Computed values

Task: estimate the LDA on r2SCAN+rVV10 geometries result for a shorted metal-ferroelectric-metal structure of Pca2_1 Hf₀.₅Zr₀.₅O₂(001) with Ti-terminated TiN(111) as top and bottom electrodes (8 cation planes thick, ordered alloy, rock-salt TiN strained to fit the film, abrupt single-domain model, polarization counted from cubic fluorite, with Sc in place of all the outermost cations and 1/2 O removed for each outermost cation at its top interface, polarized toward the top interface) (remark: the same calculation in HSE06 missed its lab check; a band edge may be pinned at the Fermi level; electrons in the film probably pin an interface's barrier; the film became distorted at an interface).
Answer: electron barrier (interface that the polarization points away from) 0.66 eV, electron barrier (interface that the polarization points toward) 0.29 eV, hole barrier (interface that the polarization points away from) 3.31 eV and hole barrier (interface that the polarization points toward) 3.68 eV

Task: estimate the RPBE on r2SCAN+rVV10 geometries result for a shorted capacitor of tetragonal (P4mm) PbZr0.5Ti0.5O3 (001) between Au(001) electrodes (17 cation planes thick, ending in (Zr,Ti)O2, ordered alloy, fcc Au strained to fit the film, abrupt single-domain model) (remark: the same calculation in HSE06 missed its lab check; sensitive to the k-mesh).
Answer: electron barrier (interface that the polarization points away from) 1.81 eV, electron barrier (interface that the polarization points toward) 0.65 eV, hole barrier (interface that the polarization points away from) 0.70 eV and hole barrier (interface that the polarization points toward) 1.86 eV

Q: What does LDA on r2SCAN+rVV10 geometries give for a shorted metal-ferroelectric-metal structure of Pca2_1 Hf₀.₅Zr₀.₅O₂(001) with O-terminated IrO₂(100) as top and bottom electrodes (8 cation planes thick, ordered alloy, rutile IrO2 strained to fit the film, abrupt single-domain model, polarization counted from cubic fluorite, with 1 O added for each outermost cation at its top interface, polarized away from the top interface) (remark: the same calculation in HSE06 missed its lab check; the film became distorted at an interface)?
A: The electron barrier (interface that the polarization points away from) is 3.31 eV, the electron barrier (interface that the polarization points toward) is 1.42 eV, the hole barrier (interface that the polarization points away from) is 0.69 eV and the hole barrier (interface that the polarization points toward) is 2.59 eV.

Task: estimate the PBEsol with a finer k-mesh on r2SCAN+rVV10 geometries result for a wurtzite-type Zn₀.₆₇Mg₀.₃₃O(0001) capacitor with Al-terminated RhAl(001) electrodes at zero bias (8 cation planes thick, ordered alloy with zigzag chains of the rarer cation, CsCl-type RhAl strained to fit the film, single domain) (remark: the same calculation in HSE06 missed its lab check; the electrode is strained by up to 5.8%; an interface reacted; a band edge is near the Fermi level in r2SCAN+rVV10, so carriers may spill into the film).
Answer: electron barrier (interface that the polarization points away from) -0.92 eV, electron barrier (interface that the polarization points toward) -0.40 eV, hole barrier (interface that the polarization points away from) 2.53 eV and hole barrier (interface that the polarization points toward) 2.00 eV